Simulation summary

Task: estimate the LDA result for an ultrathin sheet of WSe<sub>2</sub> (tungsten diselenide) (two layers, turned 180°, Se over a hollow).
Answer: ionization potential (IP) 5.33 eV

Task: estimate the r²SCAN+rVV10 result for ZrTiNbN<sub>3</sub> (No. 156).
Answer: calculated band gap 0.00 eV

Task: estimate the PBEsol result for Zn<sub>2</sub>SeTe (No. 115).
Answer: hole effective mass (harmonic mean over directions) 0.188 m0

Task: estimate the HSE03 result for an ultrathin sheet of Sc<sub>2</sub>SeTe<sub>2</sub> (two layers, parallel, Te over Te) (remark: doubtful).
Answer: E<sub>vac</sub> − E<sub>CBM</sub> 4.65 eV

Q: What does BLYP give for FeCoPtNi (Pmmm)?
A: The mean atomic volume is 13.1 Å³ per atom.

Q: What does GW (G₀W₀@PBE) give for SnGe3S2Te2 (Pm)?
A: The calculated band gap is 0.67 eV.

Task: estimate the rSCAN result for an ultrathin sheet of ZrS<sub>2</sub> (zirconium disulfide) (remark: doubtful: it includes the strain energy of another functional's geometry).
Answer: ΔE<sub>f</sub> -1.79 eV atom⁻¹

Q: What does r²SCAN give for an ultrathin sheet of PtSe<sub>2</sub> (platinum diselenide) (two layers, parallel, Se over Pt)?
A: The ionization potential (IP) is 5.41 eV.